## amorphous Al₂O₃ film on amorphous InGaZn₄O₇, Al atom (bonded to 4 O at 1.81 to 2.05 Å and 1 N at 1.90 Å; bonded to the added N; 2.1 Å into the amorphous Al2O3 from the interface) at an O vacancy with added NH (charge 0; at the interface) in a stack
HSE06 ΔSCF results
remark: atoms' shifts narrowly missed their lab check; one small model of the interface; includes a wider rearrangement of the stack; atoms move off their sites; the frozen core made Al's shifts 12% off in test molecules
Al 2p BE shift vs. the same atom without the defect: -0.43 eV

## amorphous HfO₂ film on amorphous Al₂O₃, Al atom (bonded to 4 O at 1.82 to 2.01 Å; 1.6 Å from the defect's centre; 1.9 Å into the amorphous Al2O3 from the interface) at an O vacancy (charge 0; 0.3 Å into the amorphous Al2O3 from the interface) in a stack
HSE06 ΔSCF results
remark: atoms' shifts narrowly missed their lab check; one small model of the interface; the frozen core made Al's shifts 12% off in test molecules
Al 2p XPS peak shift toward higher binding energy from the average position inside the amorphous Al₂O₃ before the defect is introduced: -0.57 eV

## amorphous Al₂O₃ film on amorphous SiO₂, Al atom (bonded to 4 O at 1.75 to 1.85 Å; 3.6 Å from the defect's centre; 1.5 Å into the amorphous Al2O3 from the interface) at interstitial H (charge +1; 4.0 Å into the amorphous Al2O3 from the interface) in a stack
r2SCAN ΔSCF on HSE06 geometries results
remark: atoms' shifts narrowly missed their lab check; one small model of the interface; the frozen core made Al's shifts 12% off in test molecules
Al 2p BE shift vs. the same atom without the defect: 0.54 eV

## InGaZnO4 [P2/m], Al on Ga's site next to Al on Ga's site, Ga and Zn ordered in rows, charge 0, atom: Al with 5 O at 1.81 to 2.07 Å, part of the defect
PBEsol ΔSCF on r2SCAN geometries results
remark: such values missed their lab check, which had only other elements
Al 2p core-level binding energy shift relative to substitutional Al on the Ga site in charge state 0: 0.04 eV

## Al₀.₂₅Ga₀.₇₅N(0001) with an overlayer of Al₂O₃, Al atom (bonded to 3 N at 1.89 to 1.98 Å and 1 Ga at 2.68 Å; 1.8 Å from the defect's centre; 6.2 Å into the Al0.25Ga0.75N from the interface at the Ga face (0001) of Al0.25Ga0.75N) at an N vacancy (charge -1; 6.1 Å into the Al0.25Ga0.75N from the interface at the N face (000-1) of Al0.25Ga0.75N) in a stack
HSE06 ΔSCF results
remark: atoms' shifts narrowly missed their lab check; one small model of the interface; the glass has partly ordered; the frozen core made Al's shifts 12% off in test molecules
Al 2p BE shift vs. the same atom without the defect: -0.62 eV

## α-Al₂O₃, magnesium substituting for aluminum, charge -1, atom: Al with 6 O at 1.89 to 1.93 Å, 2.7 Å from the defect
HSE06 ΔSCF on r2SCAN geometries results
remark: such values missed their lab check, which had only other elements
Al 2p core-level shift relative to the perfect crystal: -0.57 eV

## o-phase Hf₀.₅Zr₀.₅O₂(100) on an amorphous Al₂O₃ layer, Al atom (bonded to 4 O at 1.75 to 1.79 Å; 3.4 Å into the amorphous Al2O3 from the interface) in a stack
HSE06 ΔSCF results
remark: atoms' shifts narrowly missed their lab check; one small model of the interface; the alloy is an ordered stand-in; the frozen core made Al's shifts 12% off in test molecules
Al 2p XPS peak shift towards higher binding energy from the average position inside the amorphous Al₂O₃: 0.29 eV

## Al₂O₃ on GaSb(001) with Ga termination, Al atom (bonded to 6 O at 1.86 to 2.06 Å; 5.2 Å into the amorphous Al2O3 from the interface) in a stack
r2SCAN ΔSCF on HSE06 geometries results
remark: atoms' shifts narrowly missed their lab check; one small model of the interface; the frozen core made Al's shifts 12% off in test molecules
Al 2p XPS peak shift towards higher binding energy from the average position inside the amorphous Al₂O₃: -0.37 eV

## Al2O3 on GaN(0001), Al atom (bonded to 4 O at 1.69 to 1.84 Å; 2.3 Å from the defect's centre; 1.8 Å into the amorphous Al2O3 from the interface at the Ga face (0001) of GaN) at an O vacancy (charge +2; 0.8 Å into the amorphous Al2O3 from the interface at the Ga face (0001) of GaN) in a stack
r2SCAN ΔSCF on HSE06 geometries results
remark: atoms' shifts narrowly missed their lab check; one small model of the interface; the glass has partly ordered; includes a wider rearrangement of the stack; the frozen core made Al's shifts 12% off in test molecules
Al 2p BE shift vs. the same atom without the defect: 0.81 eV

## Al2O3 on cation-terminated In0.5Ga0.5As(001), Al atom (bonded to 5 O at 1.79 to 1.96 Å; 1.8 Å into the amorphous Al2O3 from the interface) in a stack
PBEsol ΔSCF on HSE06 geometries results
remark: atoms' shifts narrowly missed their lab check; one small model of the interface; the alloy is an ordered stand-in; the frozen core made Al's shifts 12% off in test molecules
Al 2p XPS peak shift towards higher binding energy from the average position inside the amorphous Al₂O₃: -0.75 eV
initial-state (IS) term of the Al 2p core-level shift (CLS) with the mean line inside the amorphous Al₂O₃ taken as zero: -0.53 eV
final-state term of ΔEB(Al 2p) relative to the mean line inside the a-Al₂O₃: -0.22 eV

## amorphous Al₂O₃ film on amorphous InGa₃Zn₂O₈, Al atom (bonded to 5 O at 1.77 to 2.06 Å; 3.4 Å into the amorphous Al2O3 from the interface) in a stack
r2SCAN ΔSCF on HSE06 geometries results
remark: atoms' shifts narrowly missed their lab check; one small model of the interface; the frozen core made Al's shifts 12% off in test molecules
Al 2p XPS peak shift towards higher binding energy from the average position inside the amorphous Al₂O₃: 0.30 eV

## Ti₃AlC(001)/a-HfO₂/Ti₃AlC(001) stack, Al atom (bonded to 1 O at 1.85 Å and 7 Ti at 2.85 to 3.22 Å; in the electrode's outer plane) in a stack
LAK ΔSCF on r2SCAN geometries results
remark: atoms' shifts narrowly missed their lab check; one small model of the interface; the stack's own moments are left out; the frozen core made Al's shifts 12% off in test molecules
shift in Al 2p binding energy from its average over the electrode's interior aluminum atoms: 0.71 eV

## polar-oriented Al₀.₂₅Ga₀.₇₅N with SiO₂ overlayers, Al atom (bonded to 3 N at 1.81 to 1.83 Å; 1.1 Å into the Al0.25Ga0.75N from the interface at the metal face (0001) of Al0.25Ga0.75N) in a stack
PBEsol ΔSCF on HSE06 geometries results
remark: atoms' shifts narrowly missed their lab check; one small model of the interface; the frozen core made Al's shifts 12% off in test molecules
Al 2p core-level shift with respect to the mean binding energy in the Al₀.₂₅Ga₀.₇₅N interior: 0.59 eV
Al 2p core-level shift in the initial-state approximation, referenced to the mean line inside the Al₀.₂₅Ga₀.₇₅N: 0.49 eV
final-state (relaxation) component of the Al 2p chemical shift referenced to the mean peak position inside the Al₀.₂₅Ga₀.₇₅N: 0.10 eV

## diamond cubic Si [Fd-3m], Al on Si's site next to interstitial Cu, charge 0, atom: Al with 1 Cu at 2.37 Å and 4 Si at 2.37 to 2.48 Å, part of the defect
HSE06 ΔSCF on r2SCAN geometries results
remark: such values missed their lab check, which had only other elements; one k-point can split like atoms by about 0.3 eV
Al 2p core-level binding energy shift relative to substitutional Al on the Si site in charge state -1: 0.64 eV

## Ge(001) with an overlayer of Al₂O₃, Al atom (bonded to 5 O at 1.80 to 1.90 Å; 3.2 Å into the amorphous Al2O3 from the interface) in a stack
HSE06 ΔSCF results
remark: atoms' shifts narrowly missed their lab check; one small model of the interface; the frozen core made Al's shifts 12% off in test molecules
Al 2p XPS peak shift towards higher binding energy from the average position inside the amorphous Al₂O₃: -0.19 eV

## Si3N4 on the polar faces of Al0.25Ga0.75N, Al atom (bonded to 3 N at 1.84 Å; 0.0 Å from the defect's centre; 1.2 Å into the Al0.25Ga0.75N from the interface at the metal face (0001) of Al0.25Ga0.75N) at an Al dangling bond (backed by three N) (charge +1; 1.2 Å into the Al0.25Ga0.75N from the interface at the metal face (0001) of Al0.25Ga0.75N) in a stack
r2SCAN ΔSCF on HSE06 geometries results
remark: atoms' shifts narrowly missed their lab check; one small model of the interface; the frozen core made Al's shifts 12% off in test molecules
Al 2p BE shift vs. the same atom without the defect: 1.51 eV

## amorphous Al2O3 between TiN(001) electrodes, Al atom (bonded to 5 O at 1.76 to 2.13 Å; 4.0 Å into the amorphous Al2O3 from the electrode's outer plane) in a stack
LAK ΔSCF on r2SCAN geometries results
remark: atoms' shifts narrowly missed their lab check; one small model of the interface; the stack has a lower, rebuilt form; the shift's zero is unsure by a few tenths of an eV; the frozen core made Al's shifts 12% off in test molecules
ΔBE(Al 2p) vs. the mean in amorphous Al₂O₃ at 3–5.5 Å from the metal: -0.09 eV

## Al2O3 on As-terminated GaAs(001), Al atom (bonded to 4 O at 1.74 to 1.79 Å; 4.3 Å into the amorphous Al2O3 from the interface) in a stack
r2SCAN ΔSCF on HSE06 geometries results
remark: atoms' shifts narrowly missed their lab check; one small model of the interface; the frozen core made Al's shifts 12% off in test molecules
Al 2p XPS peak shift towards higher binding energy from the average position inside the amorphous Al₂O₃: -0.60 eV

## Al₂O₃ on InAs(001) with In termination, Al atom (bonded to 6 O at 1.82 to 2.11 Å; 3.4 Å into the amorphous Al2O3 from the interface) in a stack
r2SCAN ΔSCF on HSE06 geometries results
remark: atoms' shifts narrowly missed their lab check; one small model of the interface; the frozen core made Al's shifts 12% off in test molecules
Al 2p XPS peak shift towards higher binding energy from the average position inside the amorphous Al₂O₃: 0.29 eV

## amorphous Al₂O₃ film on amorphous InGaZnO₄, Al atom (bonded to 3 O at 1.72 to 1.77 Å and 1 N at 1.87 Å; bonded to the added N; 0.5 Å into the amorphous Al2O3 from the interface) at an O vacancy with added NH (charge +2; 1.4 Å into the amorphous InGaZnO4 from the interface) in a stack
r2SCAN ΔSCF on HSE06 geometries results
remark: atoms' shifts narrowly missed their lab check; one small model of the interface; includes a wider rearrangement of the stack; the passivant doesn't stay bonded at the defect; the frozen core made Al's shifts 12% off in test molecules
Al 2p XPS peak shift toward higher binding energy from the average position inside the amorphous Al₂O₃ before the defect is introduced: 0.35 eV

## rhombohedral LaAlO₃, fluorine substituting for oxygen, charge +1, atom: Al with 5 O at 1.82 to 1.88 Å and 1 F at 2.02 Å, 2.0 Å from the defect
PBEsol ΔSCF on r2SCAN geometries results
remark: such values missed their lab check, which had only other elements
Al 2p core-level shift relative to the perfect crystal: 0.39 eV

## α-quartz SiO₂ [P3₂21], interstitial hydrogen neighboring aluminum substituting for silicon, charge 0, atom: Al with 4 O at 1.69 to 1.89 Å, part of the defect
HSE06 ΔSCF on r2SCAN geometries results
remark: such values missed their lab check, which had only other elements
Al 2p core-level binding energy shift relative to substitutional Al on the Si site in charge state -1: 1.78 eV

## amorphous Al2O3 on amorphous Si3N4, Al atom (bonded to 4 O at 1.69 to 1.82 Å; 1.2 Å into the amorphous Al2O3 from the interface) in a stack
PBEsol ΔSCF on HSE06 geometries results
remark: atoms' shifts narrowly missed their lab check; one small model of the interface; the frozen core made Al's shifts 12% off in test molecules
Al 2p XPS peak shift towards higher binding energy from the average position inside the amorphous Al₂O₃: -0.90 eV
initial-state (IS) term of the Al 2p core-level shift (CLS) with the mean line inside the amorphous Al₂O₃ taken as zero: -0.95 eV
final-state term of ΔEB(Al 2p) relative to the mean line inside the a-Al₂O₃: 0.05 eV

## a-Al₂O₃/1L-MoS₂ heterostructure, Al atom (bonded to 4 O at 1.72 to 1.81 Å; 1.9 Å into the amorphous Al2O3 from the interface) in a stack
HSE06 ΔSCF on HSE06+D3(BJ) geometries results
remark: atoms' shifts narrowly missed their lab check; one small model of the interface; the frozen core made Al's shifts 12% off in test molecules
Al 2p XPS peak shift towards higher binding energy from the average position inside the amorphous Al₂O₃: 0.64 eV

## rutile GeO₂ [P4₂/mnm], vacancy on the oxygen sublattice neighboring aluminum substituting for germanium, charge -1, atom: Al with 5 O at 1.78 to 1.86 Å, part of the defect
PBEsol ΔSCF on r2SCAN geometries results
remark: such values missed their lab check, which had only other elements
Al 2p core-level binding energy shift relative to substitutional Al on the Ge site in charge state -1: 0.24 eV

## AlN, interstitial oxygen, charge 0, atom: Al with 1 O at 1.73 Å and 3 N at 1.86 to 1.88 Å, 1.7 Å from the defect
r2SCAN ΔSCF results
remark: such values missed their lab check, which had only other elements
Al 2p core-level shift relative to the perfect crystal: 0.06 eV
initial-state Al 2p binding-energy shift with respect to the pristine crystal: 0.01 eV
screening contribution to the Al 2p binding-energy shift with respect to the pristine crystal: 0.05 eV

## Al₀.₂₅Ga₀.₇₅As grown pseudomorphically on GaAs(001), Al atom (bonded to 4 As at 2.45 Å; 0.7 Å into the Al0.25Ga0.75As from the interface) in a stack
r2SCAN ΔSCF on HSE06 geometries results
remark: atoms' shifts narrowly missed their lab check; one small model of the interface; the alloy is an ordered stand-in; the frozen core made Al's shifts 12% off in test molecules
Al 2p core-level shift with respect to the mean binding energy in the Al₀.₂₅Ga₀.₇₅As interior: -0.01 eV

## a-Al₂O₃/1L-WSe₂ heterostructure, Al atom (bonded to 6 O at 1.84 to 2.07 Å; 5.1 Å into the amorphous Al2O3 from the interface) in a stack
HSE06 ΔSCF on HSE06+D3(BJ) geometries results
remark: atoms' shifts narrowly missed their lab check; one small model of the interface; the frozen core made Al's shifts 12% off in test molecules
Al 2p XPS peak shift towards higher binding energy from the average position inside the amorphous Al₂O₃: 0.16 eV

## amorphous ZrO₂ film on amorphous Al₂O₃, Al atom (bonded to 5 O at 1.83 to 1.95 Å; 4.4 Å from the defect's centre; 1.0 Å into the amorphous Al2O3 from the interface) at interstitial H (charge +1; 2.2 Å into the amorphous Al2O3 from the interface) in a stack
r2SCAN ΔSCF on HSE06 geometries results
remark: atoms' shifts narrowly missed their lab check; one small model of the interface; includes a wider rearrangement of the stack; the frozen core made Al's shifts 12% off in test molecules
Al 2p XPS peak shift toward higher binding energy from the average position inside the amorphous Al₂O₃ before the defect is introduced: 0.39 eV

## Al₀.₂₅Ga₀.₇₅N grown pseudomorphically on GaN(0001), Al atom (bonded to 3 N at 1.88 to 1.89 Å; 1.9 Å from the defect's centre; 1.0 Å into the Al0.25Ga0.75N from the interface at the N face (000-1) of GaN) at an N vacancy (charge 0; spin moment 1 μB; 0.9 Å into the GaN from the interface at the N face (000-1) of GaN) in a stack
PBEsol ΔSCF on HSE06 geometries results
remark: atoms' shifts narrowly missed their lab check; one small model of the interface; the alloy is an ordered stand-in; the mean of any spin-split line; includes a move of the unpaired electrons, which photoemission may not show; the frozen core made Al's shifts 12% off in test molecules
Al 2p CLS vs. the mean BE in the defect-free Al₀.₂₅Ga₀.₇₅N interior: 0.08 eV

## amorphous Al2O3 between Pt(111) electrodes, Al atom (bonded to 4 O at 1.75 to 1.81 Å; 5.4 Å into the amorphous Al2O3 from the electrode's outer plane) in a stack
PBEsol ΔSCF on r2SCAN geometries results
remark: atoms' shifts narrowly missed their lab check; one small model of the interface; the shift's zero is unsure by a few tenths of an eV; the frozen core made Al's shifts 12% off in test molecules
ΔBE(Al 2p) vs. the mean in amorphous Al₂O₃ at 3–5.5 Å from the metal: 0.46 eV
initial-state component of the Al 2p BE shift (vs. mean BE 3–5.5 Å from the metal in a-Al₂O₃): 0.12 eV
Al 2p binding-energy shift due to final-state effects (reference: average line in amorphous Al₂O₃, 3 to 5.5 Å from the metal): 0.34 eV

## amorphous Al₂O₃ film on amorphous In₃GaZn₂O₈, Al atom (bonded to 4 O at 1.69 to 1.99 Å; 3.2 Å from the defect's centre; 1.2 Å into the amorphous Al2O3 from the interface) at an O vacancy with added 2 H (charge +4; 0.3 Å into the amorphous In3GaZn2O8 from the interface) in a stack
r2SCAN ΔSCF on HSE06 geometries results
remark: atoms' shifts narrowly missed their lab check; one small model of the interface; includes a wider rearrangement of the stack; the passivant doesn't stay bonded at the defect; a lower structure may be missing; the frozen core made Al's shifts 12% off in test molecules
Al 2p XPS peak shift toward higher binding energy from the average position inside the amorphous Al₂O₃ before the defect is introduced: 1.23 eV